With PBE0-D3(BJ)//ωB97X-D3(BJ), we obtain for gaseous WF5(OtBu) (name: (tert-butoxo)pentafluorotungsten) (remark: not checked against measurements) a vertical ionization potential of 11.52 eV, a vertical first electron affinity of 1.67 eV, an adiabatic EA of 2.19 eV and a vertical electron detachment energy of the anion of 2.83 eV.
Calculations on gaseous SnF4(thf) (name: tetrafluoro(tetrahydrofuran)tin) with ωB97M-V//ωB97X-D3(BJ) (remark: not checked against measurements) yield a vertical ionization potential of 11.49 eV, an adiabatic ionisation energy (cation relaxes to weakly associated fragments) of 10.04 eV, a vertical first electron affinity of 0.20 eV, an adiabatic electron affinity (anion is a weakly bound complex of fragments) of 1.76 eV and an anion vertical detachment energy (anion consists of loosely bound fragments) of 4.32 eV.